rSCAN gives Hf9Se2S16 (R3m) (dopants on mutually distant sites) a calculated widest gap near the Fermi level of 1.389 eV and a calculated gap between filled and empty levels of 1.389 eV.
DFT (r2SCAN) predicts that the Pt-Al compound Pt8Al21 (I41/a) has a density of states within about 0.4 eV of the Fermi level of 0.191 states/eV per atom.
MS-B86bl gives a (110) thin film of Y-Sc-Pd compound YScPd2 (film thickness ~7 Å) a density of states within about 0.2 eV of the Fermi level of 0.654 states/eV per atom.
HISS gives Ba2Sr2Ge2AsSe7 (P1) (pair in the middle configuration) (remark: doubtful: it includes the strain energy of another functional's geometry) an interaction energy of the pair (negative for attraction) of -0.428 eV.
DFT-PBEsol gives a neutral vacant In site (6-fold site) in ordered In1.5Ga1.5S4 (Imm2) (28 atoms per supercell, pure elements as reference) a formation energy of 0.49 eV.
hybrid DFT (HSE06) predicts that a neutral Pt-on-Mn antisite (site 2 of 2) in Mn3PtN (P-4m2) (40-atom cell, from the pure elements) (remark: doubtful: it includes the strain energy of another functional's geometry) has a formation energy of 0.56 eV.
r2SCAN+D3(BJ) gives a neutral vacant As site in Al4PAsSb2 (I-4) (40-atom host supercell) a net spin moment of the cell of 0.994 μB and a largest spin moment on one atom of 0.059 μB.
hybrid DFT (HSE06) gives Sc substituting for La (site 1 of 2) in La2W2O9 (lanthanum tungsten oxide) (P-1) (1 of 4 replaced) a substitution energy of 2.03 eV.